LC-ωPBE-D3(BJ)/SMD//B3LYP-D4 predicts that the Si–H bond-breaking reaction of Si(OSiH$_3$)$_2$(SiH$_3$)–H, a cluster model for native SiO_x on Si, with HF$_2$⁻(aq) (3 additional explicit H₂O, etchant at 1 mol L⁻¹, associative reaction path) (remark: this method missed its lab check) has a Gibbs free energy barrier at 25 °C (largest rise from the reactants or any preceding minimum) of 65.1 kJ mol⁻¹ and a log10(k$_{Eyring}$/s⁻¹) per bond at 25 °C with 1 mol/L etchant of 1.4.